## As44Te36.4Se19.6 glass (at.%)
HSE06 results
remark: a learned potential made the glass
calculated Eg excluding tail states: 1.55 eV

## Ga19Ge28Se53 glass (at.%)
r2SCAN+rVV10 results
remark: a learned potential made the glass
mass density: 4.778 g/cc
Young's modulus: 32.6 GPa
average coordination number: 3.12
mean bond length: 2.488 angstrom
ΔE_form: -0.328 eV per atom

## amorphous Ta41Al36Zr15Si8 oxide
r2SCAN+rVV10 results
remark: a learned potential made the glass
mass density: 5.732 g/cc
Young's modulus: 108 GPa
average cation coordination number: 5.33
mean bond length: 1.929 angstrom
ΔE_form: -3.16 eV per atom

## Hf0.77Al0.23O1.44N0.3 glass
r2SCAN results
remark: a learned potential made the glass
static relative permittivity εr: 19.4

## Al2O3–SiO2 glass (34.2 mol% Al2O3, 65.8 mol% SiO2)
a learned potential results
mass density: 2.507 g/cc
atomic density (N): 74.75 atoms/nm³
average cation coordination number: 4.161

## Ge31Sb29Te15S25 glass (at.%)
r2SCAN results
remark: a learned potential made the glass
static relative permittivity εr: 24.2

## Ge42As13Te45 glass (at.%)
r2SCAN results
remark: a learned potential made the glass
static relative permittivity εr: 27.1

## AlO0.77N0.49 glass
r2SCAN results
remark: a learned potential made the glass
static relative permittivity εr: 8.87

## HfO2–SiO2–Al2O3 glass (58.9 mol% HfO2, 30 mol% SiO2, 11.1 mol% Al2O3)
r2SCAN+rVV10 results
remark: a learned potential made the glass
mass density: 6.368 g/cc
Young's modulus: 123 GPa
average cation coordination number: 5.29
mean bond length: 1.953 angstrom
ΔE_form: -3.39 eV per atom

## Ga11.5As24Se64.5 glass (at.%)
r2SCAN+D3 results
remark: a learned potential made the glass
energy of formation per atom: -0.172 eV per atom

## amorphous Fe75Co14Ta11
r2SCAN results
remark: a learned potential made the glass
mass density: 9.282 g/cc
average coordination number: 12.7
mean bond length: 2.624 angstrom
ΔE_form: 0.104 eV per atom

## amorphous Hf42Al29Zr20La9 oxynitride with 5% N
r2SCAN+rVV10 results
remark: a learned potential made the glass
mass density: 6.817 g/cc
Young's modulus: 138 GPa
average cation coordination number: 5.81
mean bond length: 2.086 angstrom
ΔE_form: -3.48 eV per atom

## Co56Ni33P11 glass (at.%)
r2SCAN results
remark: a learned potential made the glass
mass density: 8.477 g/cc
average coordination number: 12.1
mean bond length: 2.482 angstrom
ΔE_form: -0.0172 eV per atom

## HfO2–Nb2O5 glass (88.3 mol% HfO2, 11.7 mol% Nb2O5)
r2SCAN+rVV10 results
remark: a learned potential made the glass
mass density: 8.297 g/cc
Young's modulus: 136 GPa
average cation coordination number: 6.34
mean bond length: 2.077 angstrom
ΔE_form: -3.52 eV per atom

## HfO2–Sc2O3–SiO2 glass (80.2 mol% HfO2, 9.9 mol% Sc2O3, 9.9 mol% SiO2)
r2SCAN with HSE06's shift results
remark: a learned potential made the glass
calculated Tauc gap: 5.54 eV
refractive index n at λ = 633 nm: 2.053

## Al2O3–ZrO2–La2O3 glass (35.6 mol% Al2O3, 51.9 mol% ZrO2, 12.6 mol% La2O3)
r2SCAN results
remark: a learned potential made the glass
static relative permittivity εr: 17.4

## Ge33Te45Se22 glass (at.%)
r2SCAN with HSE06's shift results
remark: a learned potential made the glass
refractive index n at λ = 1550 nm: 3.801

## HfO2–Y2O3–Al2O3 glass (68.4 mol% HfO2, 22.4 mol% Y2O3, 9.2 mol% Al2O3)
r2SCAN+rVV10 results
remark: a learned potential made the glass
mass density: 7.392 g/cc
Young's modulus: 136 GPa
average cation coordination number: 6.28
mean bond length: 2.156 angstrom
ΔE_form: -3.73 eV per atom

## HfO2–Al2O3 glass (75.8 mol% HfO2, 24.2 mol% Al2O3)
r2SCAN with HSE06's shift results
remark: a learned potential made the glass
calculated Tauc gap: 5.65 eV
refractive index n at λ = 633 nm: 1.964

## Si0.81B0.19O1.01N0.59 glass
r2SCAN with HSE06's shift results
remark: a learned potential made the glass
calculated Tauc gap: 5.43 eV
refractive index n at λ = 633 nm: 1.655

## In2O3-SnO2-Ga2O3 glass (molar ratio 40.9:48.5:10.6)
r2SCAN results
remark: a learned potential made the glass
static relative permittivity εr: 15.1

## amorphous Hf32La30Si22Al16 oxide
r2SCAN+rVV10 results
remark: a learned potential made the glass
mass density: 6.036 g/cc
Young's modulus: 107 GPa
average cation coordination number: 5.66
mean bond length: 2.140 angstrom
ΔE_form: -3.53 eV per atom

## In2O3–SnO2–SiO2–Ga2O3 glass (44 mol% In2O3, 38.8 mol% SnO2, 11.9 mol% SiO2, 5.2 mol% Ga2O3)
r2SCAN+rVV10 results
remark: a learned potential made the glass
mass density: 6.391 g/cc
Young's modulus: 110 GPa
average cation coordination number: 5.60
mean bond length: 2.092 angstrom
ΔE_form: -1.90 eV per atom

## C10H26N11Si53 glass (density 2.254 g/cm³)
r2SCAN+rVV10 results
remark: a learned potential made the glass
Young's modulus: 110 GPa
mean bond length: 2.116 angstrom
ΔE_form: -0.0544 eV per atom
P: 1.1 GPa

## In2O3–ZnO–GeO2–SiO2 glass (33.3 mol% In2O3, 26.7 mol% ZnO, 20 mol% GeO2, 20 mol% SiO2)
r2SCAN results
remark: a learned potential made the glass
static relative permittivity εr: 13.0

## Al0.52Hf0.33Zr0.15O1.16N0.39 glass
r2SCAN+rVV10 results
remark: a learned potential made the glass
mass density: 6.040 g/cc
Young's modulus: 160 GPa
average cation coordination number: 5.13
mean bond length: 1.993 angstrom
ΔE_form: -2.93 eV per atom

## amorphous Hf49Ta25Ti14Nb12 oxide
r2SCAN with HSE06's shift results
remark: a learned potential made the glass
calculated Tauc gap: 4.41 eV
refractive index n at λ = 633 nm: 2.143

## amorphous Hf65Ta35 oxide
r2SCAN+rVV10 results
remark: a learned potential made the glass
mass density: 8.997 g/cc
Young's modulus: 134 GPa
average cation coordination number: 6.25
mean bond length: 2.069 angstrom
ΔE_form: -3.47 eV per atom

## In2O3–SnO2–SiO2 glass (65.3 mol% In2O3, 24.8 mol% SnO2, 9.9 mol% SiO2)
r2SCAN+rVV10 results
remark: a learned potential made the glass
mass density: 6.573 g/cc
Young's modulus: 104 GPa
average cation coordination number: 5.54
mean bond length: 2.119 angstrom
ΔE_form: -1.85 eV per atom

## B73H27 glass (density 2.115 g/cm³)
r2SCAN+rVV10 results
remark: a learned potential made the glass
Young's modulus: 260 GPa
average coordination number: 6.22
mean bond length: 1.771 angstrom
ΔE_form: 0.131 eV per atom
P: 13 GPa

## SiO2–ZrO2–Al2O3–SrO glass (70.5 mol% SiO2, 20.7 mol% ZrO2, 3.6 mol% Al2O3, 5.2 mol% SrO)
r2SCAN with HSE06's shift results
remark: a learned potential made the glass
calculated Tauc gap: 6.08 eV
refractive index n at λ = 633 nm: 1.626

## ZnO–Ga2O3 glass (71 mol% ZnO, 29 mol% Ga2O3)
r2SCAN+rVV10 results
remark: a learned potential made the glass
mass density: 5.326 g/cc
Young's modulus: 97.3 GPa
average cation coordination number: 4.28
mean bond length: 1.933 angstrom
ΔE_form: -1.78 eV per atom